Computed values

According to r²SCAN+rVV10, KUS2 (R-3m) (remark: the magnetic order is undecided) has a largest atomic moment of 2.52 μB, a magnetisation of 0.33 T, a size of the spin polarisation at Fermi level of 100 % and a lead of parallel spins over the best other order of 0.0 meV per magnetic atom.
According to PBE0, MgMn(HF2)2F2 (P4/mnc) has a largest atomic moment of 4.11 μB, a magnetisation of 0.00 T and a lead of parallel spins over the best other order of 0.0 meV per magnetic atom.
At the r²SCAN level, PaNiSi (P-6m2) shows a largest atomic moment of 0.36 μB, a magnetisation of 0.14 T, a size of the spin polarisation at Fermi level of 23 % and a lead of parallel spins over the best other order of 8 meV per magnetic atom.
At the r²SCAN+U level, Li2Mn3SbO8 (C2/m) shows a largest atomic moment of 3.38 μB, a magnetisation of 0.30 T and a lead of parallel spins over the best other order of -31 meV per magnetic atom.
According to PBE, CrNbN2 (P-6m2) has a largest atomic moment of 1.36 μB, a magnetisation of 0.00 T, a size of the spin polarisation at Fermi level of 0.0 % and a lead of parallel spins over the best other order of -52 meV per magnetic atom.
According to r²SCAN, Os3RhSi4 (R3) (remark: the magnetic order is undecided) has a largest atomic moment of 0.22 μB, a magnetisation of 0.09 T, a size of the spin polarisation at Fermi level of 22 % and a lead of parallel spins over the best other order of 4 meV per magnetic atom.
According to r²SCAN, V5C2N3 (I4/mmm) has a largest atomic moment of 1.05 μB, a magnetisation of 0.00 T and a size of the spin polarisation at Fermi level of 0.0 %.
At the r²SCAN level, Hg2MnPt3Se6 (P-3m1) shows a largest atomic moment of 3.90 μB, a magnetisation of 0.17 T, a size of the spin polarisation at Fermi level of 29 % and a lead of parallel spins over the best other order of 6 meV per magnetic atom.
At the r²SCAN level, NbFeSi (Pnma) shows a largest atomic moment of 2.35 μB, a magnetisation of 0.00 T, a size of the spin polarisation at Fermi level of 0.0 % and a lead of parallel spins over the best other order of -66 meV per magnetic atom.
According to r²SCAN, CrFe2Co2B5 (P21/m) (remark: the magnetic order is undecided) has a largest atomic moment of 2.09 μB and a lead of parallel spins over the best other order of -3 meV per magnetic atom.
According to r²SCAN+U+rVV10, WHI2 (Cmcm) has a largest atomic moment of 1.03 μB, a magnetisation of 0.00 T and a lead of parallel spins over the best other order of -517 meV per magnetic atom.
At the r²SCAN level, Ba4Nb2WMoO12 (I41/amd) shows a largest atomic moment of 1.30 μB, a magnetisation of 0.00 T and a size of the spin polarisation at Fermi level of 0.0 %.